P2Se3 [P-3m1] (on the lattice of As2Se3) was studied in HSE06+D3(BJ), where its computed band gap equals 0.38 eV.
Within GW (G0W0 from PBEsol), wurtzite CdSe [P63mc] (-1% uniaxial strain along [1-100]) is found to have a computed band gap of 1.19 eV. Measurements on unstrained CdSe (P63mc) find a band gap of 1.7 eV (bulk).
Within CAM-B3LYP, In2Ga2PAs3 [P3m1] (+3.6% uniaxial strain along [0001]) is found to have a computed band gap of 2.44 eV.
Ba4AsP [P4/mmm] was studied in PBEsol, where its computed band gap equals 0.00 eV.
Ag5Cu3 [P4/mmm] (-1.5% uniaxial strain along [110]) was studied in HSE06, where its computed band gap equals 0.00 eV.
Within CAM-B3LYP+SOC, HgZn3Se2Te2 [R3m] (-1% uniaxial strain along [1-100]) is found to have a computed band gap of 2.41 eV.
Mg5CdO6 [Amm2] was studied in r²SCAN50, where its computed band gap equals 6.17 eV.
LaMnGe [P4/nmm] was studied in HSE06, where its computed band gap equals 0.00 eV.